Calculated properties

## BaLaZn2In2 (space group P-3m1)
HSE12 results
B$_0$: 41 GPa